First-principles data

Formula	Space group	Case	Functional	Remark	Result
ordered Ga0.75Al0.25P0.5Sb0.5	Cmm2, orthorhombic	Sn_Ga defect (site 2 of 2), 1 in 12	DFT-LDA	-	calculated occupied-unoccupied gap 0.000 eV
Ti2Co3Ga	P-3m1	(10-10) surface, 7.1 Å film	DFT (PBEsol)	-	surface energy γ 2.51 J/m2
Ca2RuAg3O6	C2/m, monoclinic	Cd_Ag defect (3-fold site), 1 in 9	HSE06 hybrid DFT	not the ground state	total magnetization of the cell 8 μ_B; max. atomic spin moment ms 2.167 μ_B
Fe5MnCoNi5	Cm, monoclinic	-	r2SCAN meta-GGA	-	density of electronic states g(E) within roughly 0.4 eV on either side of the Fermi level 0.663 states/eV per atom; spin polarization P close to the Fermi level -59.10 %; max. atomic spin moment ms 3.574 μ_B
YHBrI	P-3m1, trigonal	two-dimensional (2D) nanosheet, 1 layer	HSE06+BSE	-	Eb (lowest direct exciton) 1.083 eV; first bright exciton energy EX 3.360 eV
MgHf4InN2	P-6m2	-	r2SCAN meta-GGA	-	density of electronic states g(E) within roughly 0.2 eV on either side of the Fermi level 0.403 states/eV per atom
Ru2CuAl6(100) surface	C2/m, monoclinic	4.2 Å film	DFT (PBEsol)	-	density of electronic states g(E) within roughly 0.2 eV on either side of the Fermi level 0.514 states/eV per atom
TaOsSb	-	(110)-oriented film, about 13 Å thick (on the ordered crystal's own axes), with As for the outermost Sb	BLYP	-	density of electronic states g(E) within roughly 0.2 eV on either side of the Fermi level 0.313 states/eV per atom
PtAu3In2	C2/m, monoclinic	neutral V_In defect (6-fold site), 36-atom cell	DFT (PBEsol)	-	density of electronic states g(E) within roughly 0.4 eV on either side of the Fermi level 0.350 states/eV per atom
Ba6MgPbO2	Fm-3m, cubic	-	HSE06 hybrid DFT	-	enthalpy of formation -1.21 eV per atom
Ta2NbP3	-	(10-10)-oriented film, about 10 Å thick ({11-20} on the underlying hexagonal axes), with Ti for the outermost Ta	optB88-vdW	-	work function Φ 4.23 eV
CdIn7Sn	Fmm2, orthorhombic	-	DFT (PBEsol)	-	atomic volume 24.9 Å3/atom
NbIr3	Pm-3m	-	OFR2	-	density of electronic states g(E) within roughly 0.4 eV on either side of the Fermi level 0.432 states/eV per atom
Ga4AlN3P2	C2	(100) surface, 7.7 Å film	vdW-DF3-opt2	doubtful: the cells may differ in a second way, such as a distortion that only some of them made, so their differences needn't come from the stated change	electron affinity 4.95 eV
SiAs2	-	neutral Si vacancy (site 1 of 2) in a sheet, 48-atom cell	r2SCAN meta-GGA	-	VBM depth below vacuum 5.12 eV
Cr2Rh3Zn	P4/mmm, tetragonal	-	PBEsol+DMFT	-	long-time d-shell moment in the paramagnet (maximum over sites) 2.816 μ_B; largest instantaneous d-shell magnetic moment 3.244 μ_B
cadmium bromide	-	Tl_Cd defect in a sheet, 1 in 12	DFT (PBEsol)	-	VBM depth below vacuum 6.00 eV
Mn4FePtNi4	P4/m	-	r2SCAN meta-GGA	-	density of electronic states g(E) within roughly 0.2 eV on either side of the Fermi level 0.362 states/eV per atom; spin polarization P close to the Fermi level -13.47 %; VRH shear modulus G 76.33 GPa; aggregate Young's modulus Y (VRH) 197.8 GPa; elastic stiffness c11 277.6 GPa; elastic stiffness c12 103.5 GPa
ordered Hf1.5Zr0.5N	C2/m, monoclinic	neutral H_i defect, 36-atom cell, from the pure elements	PET-MAD-S 1.6 (machine-learned potential)	-	E_form -0.70 eV
ordered HfS1.25Se0.25Te0.5	Pm, monoclinic	-	r²SCAN+D3(BJ)	-	enthalpy of formation -1.61 eV per atom
ordered SrHf0.75Ti0.25O3	P-1, triclinic	F_O defect (site 5 of 6), 1 in 24	N12	doubtful: it includes the strain energy of another functional's geometry	substitutional energy 0.15 eV
Sr2AgO2Br(11-20) surface	R-3m, rhombohedral	4.0 Å film	HSE06 hybrid DFT	-	electron affinity 1.48 eV
SrPdIn(10-10) surface	P-62m, hexagonal	19.6 Å film	HISS	-	calculated bandgap 0.00 eV
ZrTiCu(110) surface	I4mm, tetragonal	8.6 Å film	r2SCAN meta-GGA	-	density of electronic states g(E) within roughly 0.2 eV on either side of the Fermi level 1.303 states/eV per atom